r2SCAN with HSE06 band edges gives O vacancy in RbBaScSi3O9 (P21/c) (site 4e at 0.1 0.71 0.0, in the growth that favours it most) (remark: further charges may be stable) a formation energy ΔEf with the Fermi level at the center of the bandgap of 0.79 eV.
r2SCAN with HSE06 band edges gives Al incorporated on the Ti sublattice (Al_Ti) in orthorhombic CaTiO3 (in the growth that favours it most) (remark: further charges may be stable; By its imaginary polar vibration the perfect crystal would distort at 0 K, and these numbers are for the undistorted form) a formation energy ΔEf with the Fermi level at the center of the bandgap of 0.22 eV.
r2SCAN+rVV10 with HSE06 band edges gives Te on the S site (Te_S) in Ba6Te3SeS2 (C2/m) (in the growth that favours it most) a formation energy ΔEf with the Fermi level at the center of the bandgap of 0.07 eV.
r2SCAN with HSE06 band edges predicts that Nb incorporated on the Mo sublattice (Nb_Mo) in scheelite-type SrMoO4 (I41/a) (in the growth that favours it most) (remark: further charges may be stable) has a formation energy ΔEf with the Fermi level at the center of the bandgap of 0.87 eV.